InAlS3 (Cmc21) by r2SCAN and r2SCAN+rVV10 → electronic part of the relative permittivity (εel) 5.45, ionic contribution to the dielectric constant 4.29, optical refractive index 2.34, birefringence 0.232, normal-incidence reflectance below the band gap 0.160, electronic polarizability αe 15.9 Å³ per formula unit